DFT results

DFT (LDA) gives CuIrRu8Ni6 in C2/m (remark: doubtful: it includes the strain energy of another functional's geometry) a ΔE_mix vs. P2/m CuRu4Ni3 and P2/m IrRu4Ni3 of 4.226 meV atom⁻¹. DFT-HSE06 predicts that a neutral Cu interstitial in K2AlH5 in P4/mmm (32-atom cell, from the pure elements) has an E_form of 2.1 eV. DFT-PBEsol predicts that a neutral Na vacancy in NaTlO2 in P63/mmc (32-atom cell) has a net spin magnetic moment per cell of 1 μ_B and a largest local magnetic moment (spin contribution) of 0.093 μ_B. optB88-vdW predicts that Hf2AgZn2 in P4/mbm has a mean density of states in a window of roughly ±0.2 eV centred on EF of 0.641 states/eV per atom. DFT-r2SCAN gives a La_Ca center in CaRhF6 in R-3 (site fraction 1/4) a lattice parameter along the a axis of 5.242 angstrom, a mean dopant–neighbour distance over the 6 closest atoms of 2.346 angstrom and a change in average atomic volume of 1.277 %. SOGGA gives the AgInGeO4(100) surface in I-4 (t_film = 13.5 Å) (remark: doubtful: it includes the strain energy of another functional's geometry) a surface formation energy of 0.7 J/m^2. DFT-PBEsol gives a Ge_B center in AlBN2 in P3m1 (site fraction 1/9) a net spin magnetic moment per cell of 1 μ_B and a largest local magnetic moment (spin contribution) of 0.128 μ_B. DFT-HSE06 gives the MgCuInTe3(010) surface in Cm (t_film = 8.9 Å) a surface formation energy of 0.3 J/m^2. DFT-HSE06 gives Au3Sb2 in Ibam a mean density of states in a window of roughly ±0.2 eV centred on EF of 0.340 states/eV per atom. r²SCAN+rVV10 predicts that the PtGeTe(010) surface in Pca21 (t_film = 12.6 Å) has an IP of 5.1 eV. PET-OMat-S (machine-learned potential) predicts that a neutral Ga vacancy in Zr4AuGa in P4/mcc (24-atom cell, from the pure elements) has an E_form of 2.5 eV. HISS gives Ti5Al2N3 in R-3m a mean density of states in a window of roughly ±0.4 eV centred on EF of 0.347 states/eV per atom. r²SCAN+SOC predicts that FrTl2Cl3 in I4/mmm has a calculated band gap of 3.3 eV. DFT-PBEsol predicts that Ba2CN2BrI in P1 (remark: doubtful: it relaxed to a cell whose proportions differ from the given one's by over 8%) has a conduction-band effective mass of 0.44 m0. DFT-PBEsol predicts that the TiRhCoZn(110) surface in F-43m (t_film = 10.4 Å) has a WF of 4.6 eV. PET-OMat-S (machine-learned potential) gives K2ThAu2Te4 in C2/m a V/N of 36 Å³ per atom.